Computed values

At the vdW-DF-cx level, a (010)-oriented triclinic Bi$_{5}$InMg$_{6}$ surface (space group P$\bar{1}$) (thickness t = 19.6 Å) shows a density of states within about 0.2 eV of the Fermi level of 0.300 states/eV per atom.
According to HISS, a freestanding sheet of tetragonal SnPd$_{5}$Te$_{2}$ (space group I4/mmm) (1L nanosheet) has a density of states within about 0.2 eV of the Fermi level of 0.322 states/eV per atom.
According to BLYP, the (100) surface of La4InTe3 (space group I4/mmm) (12.8 Å film) has a density of states within about 0.2 eV of the Fermi level of 0.471 states/eV per atom.
At the MS-PBEl level, the (10-10) surface of Ti2AlN (space group P63/mmc) (12.8 Å film) shows a density of states within about 0.2 eV of the Fermi level of 0.666 states/eV per atom.
At the r2SCAN+SOC level, tetragonal Ir$_{8}$W (space group I4/mmm) shows a density of states within about 0.2 eV of the Fermi level of 0.708 states/eV per atom.
According to r2SCAN, a slab cut parallel to the (010) plane of Cu$_{5}$Pd$_{6}$Ge (~13 Å thick, indexed on the ordered crystal's axes, outermost Cu replaced by Pt) has a density of states within about 0.2 eV of the Fermi level of 0.481 states/eV per atom.
At the HSE06 level, a (110)-oriented tetragonal CuFe$_{2}$Hf$_{3}$ surface (space group P4/mmm) (thickness t = 8.7 Å) shows a density of states within about 0.2 eV of the Fermi level of 0.550 states/eV per atom.
According to r2SCAN, a (10-11) film of V7Co6 (about 8 Å thick) (remark: doubtful: the cells may be in different spin or electronic states, so their differences needn't come from the stated change) has a density of states within about 0.2 eV of the Fermi level of 1.382 states/eV per atom.
According to r2SCAN, the (001) surface of LaIr4B4 (space group P42/n) (4.0 Å film) has a density of states within about 0.2 eV of the Fermi level of 0.373 states/eV per atom.
According to r2SCAN+D3(BJ), a freestanding sheet of monoclinic V$_{2}$PdTe$_{6}$ (space group C2/m) (1L nanosheet) has a density of states within about 0.2 eV of the Fermi level of 0.489 states/eV per atom, a spin polarisation near the Fermi level of 59.12 % and a largest spin moment on one atom of 1.697 μB.
At the r2SCAN level, orthorhombic Ga$_{2}$Co$_{3}$Mn (space group Cmmm) shows a density of states within about 0.2 eV of the Fermi level of 0.589 states/eV per atom, a spin polarisation near the Fermi level of 4.79 % and a largest spin moment on one atom of 3.364 μB.
According to r2SCAN+SOC, a (100)-oriented tetragonal Mo$_{2}$Ta$_{5}$ surface (space group I4/mmm) (thickness t = 8.1 Å) has a density of states within about 0.2 eV of the Fermi level of 0.888 states/eV per atom.
According to HSE06, the (110) surface of Ta8Ir (space group I4/mmm) (6.8 Å film) has a density of states within about 0.2 eV of the Fermi level of 0.708 states/eV per atom.
At the HSE06 level, a (100)-oriented orthorhombic AlNiRhY$_{2}$ surface (space group Imm2) (thickness t = 6.2 Å) shows a density of states within about 0.2 eV of the Fermi level of 0.517 states/eV per atom.
According to vdW-DF3-opt1, a (311)-oriented Cu3Au-type Ir$_{3}$Ti surface (thickness t = 6.9 Å) has a density of states within about 0.2 eV of the Fermi level of 0.986 states/eV per atom.
At the LDA level, a (010)-oriented orthorhombic Ag$_{3}$Au$_{2}$ surface (space group Fdd2) (thickness t = 10.5 Å) (remark: doubtful: a label or description may not fit the structure that was computed) shows a density of states within about 0.2 eV of the Fermi level of 0.291 states/eV per atom.